Pd6Ba2SiAs (space group R-3m), (11-20) slab, slab thickness = 10.0 Å by DFT-LDA (remark: doubtful: it includes the strain energy of another functional's geometry) → surface energy γ 1.15 J/m^2
wurtzite-stannite copper zinc germanium sulfide (space group Pmn2_1) by GGA-PBEsol → volume 18.3 A^3/atom
bct tin (space group I4/mmm), (101) slab, slab thickness = 10.3 Å by MVS → electron work function 4.31 eV; vs experimental value: Sn (I41/amd): work function 4.38 eV (clean surface in vacuum)
Ru2GeSi (space group Fm-3m), (110) surface, 6.3 Å film by GGA-PBEsol → surface energy γ 1.74 J/m^2
AlCoIr2 (space group P3m1), (11-20) slab, slab thickness = 8.1 Å by DFT-LDA → electron work function 4.87 eV
Rh2TaMg (space group P4/mmm), (110) slab, slab thickness = 4.3 Å by GGA-PBEsol → D(E) averaged from about 0.2 eV below to about 0.2 eV above EF 0.800 states/eV per atom
Ba3Ni2O6 (space group I4/mmm), (101) surface, 7.6 Å film by HSE06 hybrid DFT → maximum local spin moment 1.905 μB
A15 Ta3Au (space group Pm-3n), Sc substituting for Ta, 4.17% Sc by r2SCAN+SOC → D(E) averaged from about 0.4 eV below to about 0.4 eV above EF 0.974 states/eV per atom
GeSeTe (space group Pmm2), two-dimensional (2D) nanosheet, thickness of 2 layers by rVV10 → calculated band gap 0.00 eV
germanium-III, substitutional cadmium (Cd_Ge) (site 1 of 2), 1 of 48 replaced by HSE06 hybrid DFT → calculated E_LUMO − E_HOMO 0.111 eV
Zn2LaSrSi2 (space group P-3m1) by WC (remark: without LO-TO splitting) → highest phonon wavenumber at q = 0 (without LO–TO splitting) 334 1/cm
Sn6Pd5Mg4 (space group Cm), aluminum substitutional on magnesium (Al_Mg) (site 3 of 4), 1 of 12 replaced by r2SCAN meta-GGA → a 7.733 Å, cell length b 4.467 Å, unit cell dimension c 18.47 Å, average bond length at the dopant site (4 nearest neighbors) 2.606 Å, per-atom volume change ΔV/V0 -0.440 %
Al4PtRu3 (space group R-3m), (11-20) slab, slab thickness = 8.4 Å by PBEsol+DMFT → maximum long-time d-shell magnetic moment in the paramagnetic phase 0.127 μB, instantaneous d-shell moment (maximum over sites) 1.435 μB, effective mass enhancement 1.140
AgY2Mg (space group P4/mmm), (110) slab, slab thickness = 13.0 Å by HSE06 hybrid DFT → D(E) averaged from about 0.2 eV below to about 0.2 eV above EF 0.873 states/eV per atom
Mo2W3S6Se4 (space group Cm) by HISS → calculated Eg^dir 2.244 eV, hole effective mass mh* harmonically averaged over directions 0.678 m_e
RhMoZr2 (space group P4/mmm), neutral missing rhodium atom (V_Rh), supercell size: 32 atoms by r2SCAN meta-GGA → D(E) averaged from about 0.4 eV below to about 0.4 eV above EF 0.813 states/eV per atom
AuSrP (space group I4_1md) by MACE-MPA-0 (machine-learned potential) (remark: without LO-TO splitting) → highest phonon wavenumber at q = 0 (without LO–TO splitting) 260 1/cm
Ta2NbVW2Mo2 (space group Cmcm) by GGA-PBEsol → enthalpy of formation -0.09 eV/atom
PtSnS3Te (space group Cm), neutral tellurium-on-tin antisite (Te_Sn) (site 2 of 2), 24-atom supercell, elemental reference states by HSE06+D3(BJ) (remark: doubtful: it includes the strain energy of another functional's geometry) → formation energy E_f 1.97 eV
Sn4HfS9Se, neutral selenium-on-sulfur antisite (Se_S) (site 3 of 9) in a sheet, 30-atom supercell, elemental reference states by r2SCAN+SOC (remark: doubtful: it includes the strain energy of another functional's geometry) → formation energy E_f 0.25 eV
CuYBC (space group P4/nmm) by TM → D(E) averaged from about 0.4 eV below to about 0.4 eV above EF 0.280 states/eV per atom
Cu2RuSc8 (space group C2/m) by PET-OMAD-S (machine-learned potential) (remark: without LO-TO splitting) → highest phonon wavenumber at q = 0 (without LO–TO splitting) 267 1/cm
GeTe2 (space group C2/c), (001) surface, 11.5 Å film by AM05 → VBM depth below vacuum 5.20 eV
ZnCu2SiO4 (space group C2/m), (010) slab, slab thickness = 5.6 Å by GGA-PBEsol → conduction band minimum below the vacuum level 3.89 eV
Hf2S3Te (space group C2/m), two-dimensional (2D) nanosheet, layer number N = 1 by HISS+SOC → calculated band gap 0.75 eV
Al3PdRh2Hf3 (space group P-62m) by HSE06 hybrid DFT → calculated band gap 0.00 eV
BiCu2F8 (space group C2/m) by rev-vdW-DF2 → D(E) averaged from about 0.4 eV below to about 0.4 eV above EF 0.262 states/eV per atom, spin polarisation near the Fermi level -26.69 %, maximum local spin moment 0.810 μB
Ag2Cu3F8 (space group C2/m), (110) surface, 10.2 Å film by r2SCAN+rVV10 → net magnetic moment μ 0.23 μB/atom
TiAl2SrO6 (space group C2/c), (100) slab, slab thickness = 7.8 Å by GGA-PBEsol → mean distance to the closest neighbouring atom 1.847 Å, slab thickness between the outermost nuclei 6.202 Å, separation of the closest pair of atoms 1.743 Å
Pd2PtLi (space group Cmmm) by HSE06 hybrid DFT → calculated band gap 0.00 eV
ilmenite NiTiO3 (space group R-3), Pb substituting for Ti, 1 in 8 by DFT-LDA (remark: not the ground state) → calculated max. energy gap near EF 0.485 eV, calculated E_LUMO − E_HOMO 0.485 eV
HgZn2Au2Y2 (space group C2/m) by HSE12 → D(E) averaged from about 0.4 eV below to about 0.4 eV above EF 0.368 states/eV per atom, formation energy referenced to the C2/m phases of Y2Au2Zn3 and Y2Au2Hg3 -17.02 meV atom⁻¹